DFT results

With EAM (force field), we obtain for the (110) surface of AgPdAl2 in Fm-3m (11.1 Å film) a surface energy per unit area of 1.1 J/m². Calculations on the (110) surface plane of CsCl-type AgLi in Pm-3m (thickness t = 11.1 Å) with LDA (remark: doubtful: it includes the strain energy of another functional's geometry) yield a surface energy per unit area of 0.8 J/m². With PBEsol, we obtain for the (010) surface plane of alpha-AlHO2 (thickness t = 4.3 Å) a surface energy per unit area of 1.8 J/m². In the lab, AlHO2 (boehmite, Cmcm) shows a mean surface energy of 0.5 J/m² (surface enthalpy). With PBEsol, we obtain for the (11-20) surface of Al2CO in P-6m2 (5.2 Å film) a surface energy per unit area of 1.4 J/m². With r2SCAN, we obtain for the (10-10) surface plane of wurtzite CdS (thickness t = 10.7 Å) a surface energy per unit area of 0.4 J/m². Calculations on the (11-20) surface plane of As2CaGa2 in R-3m (thickness t = 8.1 Å) with PBE yield a surface energy per unit area of 0.7 J/m². With LDA, we obtain for the (001) surface of Ruddlesden-Popper Ba2PbO4 in I4/mmm (13.3 Å film) (remark: doubtful: it includes the strain energy of another functional's geometry) a surface energy per unit area of 0.8 J/m². Calculations on the (110) surface of RuNi in P4/mmm (9.2 Å film) with PBE yield a surface energy per unit area of 2.5 J/m².